Computed values

- Cl⁺ fragment ion production via e⁻ + SbCl$_{2}$(NiPr$_{2}$) → SbCl(NiPr$_{2}$) + Cl⁺ + 2e⁻ in the gas phase: ωB97M-V//ωB97X-D3(BJ) (remark: not checked against measurements) 0 K thermochemical threshold energy 16.50 eV
- the gas-phase dissociative electron attachment e⁻ + Zr(NCO)(NMe2)3 → Zr(NCO)(NMe2)2 + NMe2⁻: PBE0-D3(BJ)//ωB97X-D3(BJ) (remark: not checked against measurements) 0 K thermochemical threshold energy 3.31 eV
- gas-phase dissociative electron attachment e⁻ + Zr(SiH3)(NMe2)3 → Zr(SiH3)(NMe2)2⁻ + NMe2: B2GP-PLYP-D3(BJ)//ωB97X-D3(BJ) (remark: not checked against measurements) 0 K thermochemical threshold energy 3.70 eV
- gas-phase dissociative electron attachment e⁻ + SeMe(tBu) → Se(tBu)⁻ + CH3: ωB97M-V//ωB97X-D3(BJ) (remark: not checked against measurements) 0 K thermochemical threshold energy 0.79 eV
- gas-phase dissociative electron attachment e⁻ + Mg(EtCp)(OH) → Mg(EtCp) + OH⁻: ωB97M-V//ωB97X-D3(BJ) (remark: not checked against measurements) 0 K thermochemical threshold energy 3.03 eV
- gas-phase dissociative ionization e⁻ + NbF5(NCMe) → NbF5⁺ + MeCN + 2 e⁻, NCMe: acetonitrile: ωB97M-V//ωB97X-D3(BJ) (remark: not checked against measurements) 0 K thermochemical threshold energy 14.08 eV
- gas-phase dissociative electron attachment e⁻ + Te(NHMe)(NEtMe) → Te(NEtMe)⁻ + NHMe: r2SCAN-D4//ωB97X-D3(BJ) (remark: not checked against measurements) 0 K thermochemical threshold energy 0.17 eV